DFT results

Calculations on an ordered monolayer of the amine C6H7N (R-NH2 → RNH2*, R = phenyl) on pristine (110) facet of Mo (molecular coverage 4.09 nm⁻², 2 per periodic cell) with r²SCAN+rVV10 on rev-vdW-DF2 geometries (remark: this kind of calculation missed its lab check; such changes were mostly too negative) yield a work function change upon coating of -1.96 eV.
Calculations on an ordered monolayer of the phosphonic acid C6H7O3P (R-PO(OH)2 → RPO3* + H2, R = phenyl) on pristine (0001) facet of Co (molecular coverage 3.81 nm⁻², 2 per periodic cell) with BEEF-vdW on rev-vdW-DF2 geometries (remark: this kind of calculation missed its lab check; such changes were mostly too negative) yield a work function change upon coating of -1.11 eV.
With BEEF-vdW on rev-vdW-DF2 geometries, we obtain for an ordered monolayer of the phosphonic acid C11H23O3P (R-PO(OH)2 → RPO3H* + H*, R = undec-10-enyl, H* on a surface anion) on bare m-HfO₂(1̄11) surface (molecular coverage 4.58 nm⁻², 2 per periodic cell) (remark: this kind of calculation missed its lab check; such changes were mostly too negative; a proton has passed between the heads, so the equation gives their average form) a WF shift vs. uncoated substrate (flat-band vacuum-level step) of -0.93 eV.
With BEEF-vdW on rev-vdW-DF2 geometries, we obtain for an ordered monolayer of the phosphonic acid C4H11O3P (R-PO(OH)2 → RPO3H* + ½ H2, R = butyl) on pristine (100) facet of Cu (molecular coverage 5.26 nm⁻², 2 per periodic cell) (remark: this kind of calculation missed its lab check; such changes were mostly too negative; a proton has passed between the heads, so the equation gives their average form) a work function change upon coating of -0.70 eV.